DFT results

1. zinc monoselenide, +2% biaxial strain in the (110) plane, other dimensions held: HSE06 computed lowest direct band-gap energy E_dir 2.181 eV [experimental value: unstrained ZnSe (F-43m): band gap 2.67 eV (300 K, direct)]
2. ilmenite magnesium titanium trioxide, +2% biaxial strain in the (11-20) plane: PBEsol+U computed lowest direct band-gap energy E_dir 3.991 eV [experimental value: unstrained MgTiO3 (R-3): band gap 3.7 eV (298 K)]
3. magnesium metaphosphate (space group #12), on the lattice of MgAs2O6: r²SCAN+D3(BJ) computed lowest direct band-gap energy E_dir 5.506 eV
4. SrBe2N2 (space group #140), on the lattice of BaBe2N2: PBEsol computed lowest direct band-gap energy E_dir 1.074 eV
5. CdPbTeO6 (space group #149), on the lattice of CdSnTeO6: HSE06 computed lowest direct band-gap energy E_dir 2.965 eV
6. CsRbPb2F6 (space group #6): DD-r²SCANH computed lowest direct band-gap energy E_dir 7.394 eV
7. ScAgSe2 (space group R3m): B3LYP computed lowest direct band-gap energy E_dir 2.788 eV
8. MgYNO (space group #123): HSE06 computed lowest direct band-gap energy E_dir 2.195 eV
9. Pb3ZnSe2Te2 (space group R3m): PBEsol computed lowest direct band-gap energy E_dir 0.568 eV
10. K2SnSe3 (space group #2): r²SCAN+D3(BJ) computed lowest direct band-gap energy E_dir 2.155 eV
11. AuAlS2 (space group #166), +2% biaxial strain in the (0001) plane: HSE06 computed lowest direct band-gap energy E_dir 3.107 eV
12. RbLiMgS2 (space group #119), on the lattice of CsLiMgS2: HSE06 computed lowest direct band-gap energy E_dir 4.152 eV
13. W2OF8 (space group #12), +3.6% biaxial strain in the (001) plane, other dimensions held: HSE06 computed lowest direct band-gap energy E_dir 1.203 eV
14. Sc2InAlN4 (space group P2/m), +3.6% uniaxial strain along [100]: HSE06 computed lowest direct band-gap energy E_dir 2.704 eV
15. CdAs2O6 (space group P-31m), on the lattice of MgAs2O6: HSE06 computed lowest direct band-gap energy E_dir 5.378 eV
16. InAl2P3 (space group Imm2): HSE06 computed lowest direct band-gap energy E_dir 2.354 eV
17. BaCd2O3 (space group #71): LDA computed lowest direct band-gap energy E_dir 0.601 eV
18. CsLiHgS2 (space group #119), on the lattice of CsLiHgSe2: rSCAN computed lowest direct band-gap energy E_dir 1.500 eV
19. BeZn3Te4 (space group #215), -0.75% biaxial strain in the (111) plane: HSE06 computed lowest direct band-gap energy E_dir 2.759 eV
20. CsRbGeBr4 (space group #107), -1% biaxial strain in the (110) plane: HSEsol computed lowest direct band-gap energy E_dir 1.635 eV
21. AgHg2InS4 (space group #121), +3% uniaxial strain along [001], other dimensions held: r²SCANh computed lowest direct band-gap energy E_dir 0.831 eV, strain energy 4.917 meV atom⁻¹, uniaxial stress (+ tensile, − compressive) 2.060 GPa
22. Mg3CdS4 (space group #215), -0.75% uniaxial strain along [001]: HSE06 computed lowest direct band-gap energy E_dir 3.742 eV
23. Ba4Si3O10 (space group #139): GW (G0W0@PBEsol) computed lowest direct band-gap energy E_dir 4.118 eV
24. Cs2Na2ZrS3Se (space group P1): HSE06 computed lowest direct band-gap energy E_dir 4.109 eV
25. alpha-Zr2N2S, -2.4% uniaxial strain along [0001]: HSE06 computed lowest direct band-gap energy E_dir 2.554 eV
26. lutetium orthoarsenate (space group #13), on the lattice of LuVO4: LDA computed lowest direct band-gap energy E_dir 2.662 eV
27. cuprous nitrate (space group #167): HSE06 computed lowest direct band-gap energy E_dir 2.059 eV, hole eff. mass (directional harmonic avg.) 3.241 m_0
28. InGa4AlSb6 (space group #156), -4.5% uniaxial strain along [11-20], other dimensions held: HSE06 computed lowest direct band-gap energy E_dir 0.457 eV, strain energy 20.43 meV atom⁻¹, uniaxial stress (+ tensile, − compressive) -5.028 GPa
29. YSc2InN4 (space group #47), +2.25% biaxial strain in the (010) plane, other dimensions held: vdW-DF-cx computed lowest direct band-gap energy E_dir 0.680 eV
30. CaSn2O5 (space group #15): PBEsol computed lowest direct band-gap energy E_dir 1.642 eV
31. Ga4PAs2Sb (space group #115): HSE06 computed lowest direct band-gap energy E_dir 1.096 eV, hole eff. mass (directional harmonic avg.) 0.143 m_0
32. K2ZnGeCl6 (space group R3): B3LYP computed lowest direct band-gap energy E_dir 5.253 eV